Calculated properties

HfThI8 (space group I-4m2, no. 119) by PBEsol -> B0 32 GPa
ordered CuGaSe0.5S1.5 (space group C2, no. 5) by PBEsol -> B0 83 GPa
Ba2CuAg (space group R3m, no. 160) by PBEsol -> B0 18 GPa
HfCuAl5 (space group P4/mmm, no. 123) by PET-OMat-S (machine-learned potential) -> B0 95 GPa
LiYAuGa (space group F-43m, no. 216) by PBEsol -> B0 88 GPa
InAlTe3 (space group Cmc21) by BEEF-vdW -> B0 14 GPa
scandium tantalate (space group P2_1/c, no. 14) by PET-MAD-S 1.6+D3(BJ) (machine-learned potential) -> B0 203 GPa
PbSi3O8 (space group P2/m, no. 10) by PET-OMAD-S (machine-learned potential) -> B0 231 GPa